Calculated properties

At the r²SCAN level, an O atom (bonded to 2 In, 1 Ga and 1 Zn; 2.75 Å from the defect) at an O vacancy holding one H (charge -1; as H on metal; the missing O was bonded to 1 In, 2 Ga and 1 Zn; nearest metals Ga at 1.6 Å, Ga at 1.6 Å, Zn at 2.1 Å, In at 2.1 Å and In at 3.7 Å) in amorphous oxide with a metal composition of In:Ga:Zn = 2:1:1 (remark: such values missed their lab check; a learned potential made the glass; it may ionize in a larger cell; metals trap two of the electrons, and in HSE06 such forms are almost never as stable as charge +1) shows a quadrupole coupling C_Q of ¹⁷O of 2.45 MHz and a field-gradient asymmetry η of 0.86.
At the r²SCAN level, an O atom (bonded to 3 Ga; 3.64 Å from the defect) (the lower in coupling of 2 such) at an O vacancy holding two H (charge +2; as one H on metal and a hydroxyl; the missing O was bonded to 3 Ga; nearest metals Ga at 1.9 Å, Ga at 2.3 Å, Ga at 2.5 Å, Ga at 2.7 Å and Ga at 2.9 Å) in glassy Ga2O3 (remark: such values missed their lab check; a learned potential made the glass) shows a quadrupole coupling C_Q of ¹⁷O of 4.80 MHz and a field-gradient asymmetry η of 0.47.
According to r²SCAN, an O atom (bonded to 3 In; to 3 In and 1 Ga without the defect; 1.91 Å from the defect) at an O vacancy holding one H (charge +1; as H on metal; the missing O was bonded to 2 In and 2 Ga; nearest metals In at 1.9 Å, Ga at 2.0 Å, In at 2.1 Å, Ga at 2.9 Å and Ga at 3.6 Å) in amorphous indium-gallium oxide (2:1 In:Ga) (remark: such values missed their lab check; a learned potential made the glass; includes a lasting rearrangement of the glass; the sign means little, as η is near 1) has a quadrupole coupling C_Q of ¹⁷O of 4.30 MHz and a field-gradient asymmetry η of 0.95.
At the LAK on r2SCAN geometries level, an O atom (bonded to 2 Ga and 2 Zn; 3.31 Å from the defect) at an O vacancy holding two H (charge +2; as one H on metal and a hydroxyl; the missing O was bonded to 2 In and 1 Zn; nearest metals In at 1.8 Å, Zn at 2.5 Å, Zn at 2.7 Å, In at 2.8 Å and Zn at 3.2 Å) in amorphous oxide with a metal composition of In:Ga:Zn = 2:1:2 (remark: such values missed their lab check; a learned potential made the glass; the structure isn't a minimum in HSE06; includes a lasting rearrangement of the glass) shows a quadrupole coupling C_Q of ¹⁷O of 1.84 MHz.
At the HSE06 on r2SCAN geometries level, an O atom (bonded to 3 In; 3.91 Å from the defect) at an O vacancy (charge +2; the missing O was bonded to 2 In and 2 Zn; nearest metals Zn at 2.1 Å, In at 2.2 Å, In at 2.4 Å, Zn at 3.1 Å and In at 3.8 Å) in amorphous In-Ga-Zn oxide (In:Ga:Zn = 3:1:1) (remark: such values missed their lab check; a learned potential made the glass) shows a quadrupole coupling C_Q of ¹⁷O of 5.36 MHz.
At the r²SCAN level, an O atom (bonded to 1 Ga and 3 Zn; 3.14 Å from the defect) at an O vacancy holding two H (charge +2; as one H on metal and a hydroxyl; the missing O was bonded to 1 Ga and 3 Zn; nearest metals Zn at 1.7 Å, Zn at 2.0 Å, Zn at 2.9 Å, Ga at 3.0 Å and Zn at 3.1 Å) in amorphous gallium-zinc oxide (1:2 Ga:Zn) (remark: such values missed their lab check; a learned potential made the glass; includes a lasting rearrangement of the glass) shows a quadrupole coupling C_Q of ¹⁷O of -3.06 MHz and a field-gradient asymmetry η of 0.36.
According to r²SCAN, an O atom (bonded to 1 In, 1 Ga and 2 Zn at 1.87 to 2.24 Å) in amorphous oxide with a metal composition of In:Ga:Zn = 1:3:2 (quenched structure 8, no defects) (remark: such values missed their lab check; a learned potential made the glass) has a quadrupole coupling C_Q of ¹⁷O of -1.39 MHz and a field-gradient asymmetry η of 0.87.
At the HSE06 on r2SCAN geometries level, an O atom (bonded to 2 In and 1 Ga; 3.35 Å from the defect) at an O vacancy (charge +2; the missing O was bonded to 2 In and 1 Ga; nearest metals In at 2.3 Å, Ga at 2.3 Å, In at 2.4 Å, Ga at 3.2 Å and In at 3.4 Å) in amorphous In-Ga oxide (In:Ga = 3:1) (remark: such values missed their lab check; a learned potential made the glass; includes a lasting rearrangement of the glass) shows a quadrupole coupling C_Q of ¹⁷O of 5.50 MHz.
At the r²SCAN level, an O atom (bonded to 3 Ga; 3.61 Å from the defect) at interstitial H (charge -1; as a hydroxyl; nearest metals Ga at 2.3 Å, Ga at 2.5 Å, Ga at 2.5 Å, Ga at 2.6 Å and In at 3.0 Å) in amorphous indium-gallium oxide (1:2 In:Ga) (remark: such values missed their lab check; a learned potential made the glass; metals trap two of the electrons, and in HSE06 such forms are almost never as stable as charge +1; includes a lasting rearrangement of the glass) shows a quadrupole coupling C_Q of ¹⁷O of 4.61 MHz and a field-gradient asymmetry η of 0.81.
According to LAK on r2SCAN geometries, an O atom (bonded to 1 In, 1 Ga and 2 Zn; 3.45 Å from the defect) at two interstitial H from a split H2 (charge 0; as one H on metal and a hydroxyl; the metals nearest to either H are Zn at 1.7 Å, Zn at 1.8 Å, Zn at 2.2 Å, In at 2.6 Å and In at 2.8 Å) in amorphous oxide with a metal composition of In:Ga:Zn = 2:1:3 (remark: such values missed their lab check; a learned potential made the glass) has a quadrupole coupling C_Q of ¹⁷O of -1.89 MHz.
At the LAK on r2SCAN geometries level, an O atom (bonded to 3 Ga; 2.70 Å from the defect) at an O vacancy with one H 2.6 Å away (charge -1; as H on metal; the missing O was bonded to 3 Ga; the metals nearest to the vacant site are Ga at 1.4 Å, Ga at 1.6 Å, Ga at 2.2 Å, Ga at 3.4 Å and Zn at 3.4 Å) in amorphous gallium-zinc oxide (2:1 Ga:Zn) (remark: such values missed their lab check; a learned potential made the glass; metals trap two of the electrons) shows a quadrupole coupling C_Q of ¹⁷O of 4.55 MHz.
At the r²SCAN level, an O atom (bonded to 1 In and 2 Ga; 2.26 Å from the defect) at an O vacancy (charge 0; the missing O was bonded to 3 Ga; nearest metals Ga at 1.4 Å, Ga at 1.8 Å, Ga at 2.2 Å, Ga at 3.4 Å and Ga at 3.4 Å) in amorphous indium-gallium oxide (1:5 In:Ga) (remark: such values missed their lab check; a learned potential made the glass) shows a quadrupole coupling C_Q of ¹⁷O of 5.83 MHz and a field-gradient asymmetry η of 0.68.